LAK on r2SCAN geometries run on InGaZnO4 (amorphous, low density, 4.75 g/cm³), O atom (bonded to 1 In and 2 Ga at 1.81 to 2.08 Å), defect-free, melt-quenched sample 4 (remark: such values missed their lab check; a learned potential made the glass) finished: ¹⁷O quadrupole coupling C_Q (eQV_zz/h) = 3.67 MHz